First-principles data

Na7BiO6 [C2/m] by HSE => theoretical direct gap Eg^dir 2.77 eV, theoretical band-gap energy (incl. SOC) 2.77 eV, theoretical lowest direct bandgap including spin-orbit interaction 2.79 eV
PdTiTe2 [P21/c] by HSE => theoretical direct gap Eg^dir 0.28 eV, theoretical band-gap energy (incl. SOC) 0.21 eV, theoretical lowest direct bandgap including spin-orbit interaction 0.21 eV
K2LiFeCl6 [Fm-3m] by r2SCAN+U => theoretical direct gap Eg^dir 2.13 eV
K2LuIO6 [Fm-3m] by HSE => theoretical direct gap Eg^dir 4.01 eV, theoretical band-gap energy (incl. SOC) 4.02 eV, theoretical lowest direct bandgap including spin-orbit interaction 4.02 eV